| Formula | Symmetry | Functional | Remark | Result |
|---|---|---|---|---|
| thorium(IV) phosphide (Th₃P₄) | I-43d | HSE06 hybrid DFT | - | HSE06 conduction-band complexity factor 2; HSE06 electron effective mass along the lightest direction 0.31 mₑ; effective mass m* of electrons along the axis of largest mass from the HSE06 hybrid functional 0.31 mₑ; minimum same-k energy spacing from the lowest conduction band to the next near the conduction band minimum in HSE06 0.00 eV; assured HSE06 conduction-band complexity factor 2; assured HSE06 electron DOS effective mass 0.48 mₑ |
| Li4LuMgP3 | R3m | HSE06 hybrid DFT | - | HSE06 conduction-band complexity factor 7.1; HSE06 electron effective mass along the lightest direction 0.33 mₑ; effective mass m* of electrons along the axis of largest mass from the HSE06 hybrid functional 2.03 mₑ; minimum same-k energy spacing from the lowest conduction band to the next near the conduction band minimum in HSE06 1.13 eV; assured HSE06 conduction-band complexity factor 7.1; assured HSE06 electron DOS effective mass 1.70 mₑ |
| Nb2Se9 | P-1 | HSE06 hybrid DFT | - | HSE06 conduction-band complexity factor 3.1; HSE06 electron effective mass along the lightest direction 0.58 mₑ; effective mass m* of electrons along the axis of largest mass from the HSE06 hybrid functional 4.42 mₑ; minimum same-k energy spacing from the lowest conduction band to the next near the conduction band minimum in HSE06 0.01 eV; assured HSE06 conduction-band complexity factor 3.1; assured HSE06 electron DOS effective mass 2.68 mₑ |
| AlB4P4N | R3m | HSE06 hybrid DFT | - | HSE06 conduction-band complexity factor 8.9; HSE06 electron effective mass along the lightest direction 0.36 mₑ; effective mass m* of electrons along the axis of largest mass from the HSE06 hybrid functional 0.42 mₑ; minimum same-k energy spacing from the lowest conduction band to the next near the conduction band minimum in HSE06 0.34 eV; assured HSE06 conduction-band complexity factor 8.9; assured HSE06 electron DOS effective mass 1.71 mₑ |
| HgZnBe₂Te₄ | I-4 | HSE06 hybrid DFT | - | HSE06 conduction-band complexity factor 1.5; HSE06 electron effective mass along the lightest direction 0.30 mₑ; effective mass m* of electrons along the axis of largest mass from the HSE06 hybrid functional 1.87 mₑ; minimum same-k energy spacing from the lowest conduction band to the next near the conduction band minimum in HSE06 0.58 eV; assured HSE06 conduction-band complexity factor 1.3; assured HSE06 electron DOS effective mass 0.51 mₑ |
| ordered Ge₀.₅Si₀.₅ | Pnma | HSE06 hybrid DFT | - | HSE06 conduction-band complexity factor 2.7; HSE06 electron effective mass along the lightest direction 0.13 mₑ; effective mass m* of electrons along the axis of largest mass from the HSE06 hybrid functional 0.50 mₑ; minimum same-k energy spacing from the lowest conduction band to the next near the conduction band minimum in HSE06 0.00 eV; assured HSE06 conduction-band complexity factor 1.9; assured HSE06 electron DOS effective mass 0.37 mₑ |
| 1T-platinum disulfide | - | HSE06 hybrid DFT | - | HSE06 conduction-band complexity factor 6.3; HSE06 electron effective mass along the lightest direction 0.36 mₑ; effective mass m* of electrons along the axis of largest mass from the HSE06 hybrid functional 0.44 mₑ; minimum same-k energy spacing from the lowest conduction band to the next near the conduction band minimum in HSE06 0.22 eV; assured HSE06 conduction-band complexity factor 6.2; assured HSE06 electron DOS effective mass 1.27 mₑ |
| LiBeP | Pnma | HSE06 hybrid DFT | - | HSE06 conduction-band complexity factor 9; HSE06 electron effective mass along the lightest direction 0.37 mₑ; effective mass m* of electrons along the axis of largest mass from the HSE06 hybrid functional 0.93 mₑ; minimum same-k energy spacing from the lowest conduction band to the next near the conduction band minimum in HSE06 0.00 eV; assured HSE06 conduction-band complexity factor 8.1; assured HSE06 electron DOS effective mass 2.05 mₑ |
| GaGeSe | P-3m1 | HSE06 hybrid DFT | - | HSE06 conduction-band complexity factor 0.9; HSE06 electron effective mass along the lightest direction 0.12 mₑ; effective mass m* of electrons along the axis of largest mass from the HSE06 hybrid functional 0.14 mₑ; minimum same-k energy spacing from the lowest conduction band to the next near the conduction band minimum in HSE06 1.05 eV; assured HSE06 conduction-band complexity factor 0.9; assured HSE06 electron DOS effective mass 0.13 mₑ |
| ZnO | F-43m | HSE06 hybrid DFT | - | HSE06 conduction-band complexity factor 1; HSE06 electron effective mass along the lightest direction 0.25 mₑ; effective mass m* of electrons along the axis of largest mass from the HSE06 hybrid functional 0.25 mₑ; assured HSE06 conduction-band complexity factor 1; assured HSE06 electron DOS effective mass 0.25 mₑ |
| Sc2Al4C3O3 | P-6m2 | HSE06 hybrid DFT | - | HSE06 conduction-band complexity factor 4.6; HSE06 electron effective mass along the lightest direction 0.44 mₑ; effective mass m* of electrons along the axis of largest mass from the HSE06 hybrid functional 1.17 mₑ; minimum same-k energy spacing from the lowest conduction band to the next near the conduction band minimum in HSE06 0.12 eV; assured HSE06 conduction-band complexity factor 4.6; assured HSE06 electron DOS effective mass 1.54 mₑ |
| tolovkite (IrSbS) | - | HSE06 hybrid DFT | - | HSE06 conduction-band complexity factor 4.6; HSE06 electron effective mass along the lightest direction 1.41 mₑ; effective mass m* of electrons along the axis of largest mass from the HSE06 hybrid functional 1.41 mₑ; minimum same-k energy spacing from the lowest conduction band to the next near the conduction band minimum in HSE06 0.04 eV; assured HSE06 conduction-band complexity factor 0.2; assured HSE06 electron DOS effective mass 2.22 mₑ |
| InSiPS | P6₃mc | HSE06 hybrid DFT | - | HSE06 conduction-band complexity factor 14.7; HSE06 electron effective mass along the lightest direction 0.29 mₑ; effective mass m* of electrons along the axis of largest mass from the HSE06 hybrid functional 1.20 mₑ; minimum same-k energy spacing from the lowest conduction band to the next near the conduction band minimum in HSE06 0.00 eV; assured HSE06 conduction-band complexity factor 14.7; assured HSE06 electron DOS effective mass 2.31 mₑ |
| AlSiTe | R-3m | HSE06 hybrid DFT | - | HSE06 conduction-band complexity factor 5.4; HSE06 electron effective mass along the lightest direction 0.66 mₑ; effective mass m* of electrons along the axis of largest mass from the HSE06 hybrid functional 0.68 mₑ; minimum same-k energy spacing from the lowest conduction band to the next near the conduction band minimum in HSE06 0.10 eV; assured HSE06 conduction-band complexity factor 5.4; assured HSE06 electron DOS effective mass 2.07 mₑ |
| willemite-II Si3N4 | I-43d | HSE06 hybrid DFT | - | HSE06 conduction-band complexity factor 7.9; HSE06 electron effective mass along the lightest direction 0.67 mₑ; effective mass m* of electrons along the axis of largest mass from the HSE06 hybrid functional 0.67 mₑ; minimum same-k energy spacing from the lowest conduction band to the next near the conduction band minimum in HSE06 0.03 eV; assured HSE06 conduction-band complexity factor 7.9; assured HSE06 electron DOS effective mass 2.67 mₑ |
| SiTeS | P21/c | HSE06 hybrid DFT | - | HSE06 conduction-band complexity factor 4.3; HSE06 electron effective mass along the lightest direction 0.47 mₑ; effective mass m* of electrons along the axis of largest mass from the HSE06 hybrid functional 1.57 mₑ; minimum same-k energy spacing from the lowest conduction band to the next near the conduction band minimum in HSE06 0.00 eV; assured HSE06 conduction-band complexity factor 4.3; assured HSE06 electron DOS effective mass 1.90 mₑ |
| anatase titanium dioxide | I4₁/amd | HSE06 hybrid DFT | - | HSE06 conduction-band complexity factor 1.6; HSE06 electron effective mass along the lightest direction 0.45 mₑ; effective mass m* of electrons along the axis of largest mass from the HSE06 hybrid functional 3.65 mₑ; minimum same-k energy spacing from the lowest conduction band to the next near the conduction band minimum in HSE06 0.64 eV; assured HSE06 conduction-band complexity factor 1.6; assured HSE06 electron DOS effective mass 0.88 mₑ |
| MnAlSi | Fdd2 | HSE06 hybrid DFT | without spin-orbit coupling | HSE06 conduction-band complexity factor 3.5; HSE06 electron effective mass along the lightest direction 0.21 mₑ; effective mass m* of electrons along the axis of largest mass from the HSE06 hybrid functional 1.47 mₑ; minimum same-k energy spacing from the lowest conduction band to the next near the conduction band minimum in HSE06 0.79 eV; assured HSE06 conduction-band complexity factor 3.5; assured HSE06 electron DOS effective mass 1.05 mₑ |
| ScAlCO | R-3m | HSE06 hybrid DFT | - | HSE06 conduction-band complexity factor 6.1; HSE06 electron effective mass along the lightest direction 0.35 mₑ; effective mass m* of electrons along the axis of largest mass from the HSE06 hybrid functional 2.33 mₑ; minimum same-k energy spacing from the lowest conduction band to the next near the conduction band minimum in HSE06 0.70 eV; assured HSE06 conduction-band complexity factor 6.1; assured HSE06 electron DOS effective mass 1.61 mₑ |
| Zn3SiAs2Se2 | P-4m2 | HSE06 hybrid DFT | - | HSE06 conduction-band complexity factor 0.9; HSE06 electron effective mass along the lightest direction 0.16 mₑ; effective mass m* of electrons along the axis of largest mass from the HSE06 hybrid functional 0.20 mₑ; minimum same-k energy spacing from the lowest conduction band to the next near the conduction band minimum in HSE06 0.07 eV; assured HSE06 conduction-band complexity factor 0.9; assured HSE06 electron DOS effective mass 0.15 mₑ |
| NaLiCa₄Sb₂O₂ | P4/mmm | HSE06 hybrid DFT | - | HSE06 conduction-band complexity factor 1.2; HSE06 electron effective mass along the lightest direction 0.11 mₑ; effective mass m* of electrons along the axis of largest mass from the HSE06 hybrid functional 0.40 mₑ; minimum same-k energy spacing from the lowest conduction band to the next near the conduction band minimum in HSE06 1.25 eV; assured HSE06 conduction-band complexity factor 1.2; assured HSE06 electron DOS effective mass 0.24 mₑ |